First-principles data

1. FeS [P4/nmm, #129], two-dimensional crystal, 1 layer: PBE+D3(BJ) cleavage energy 0.5 J/m²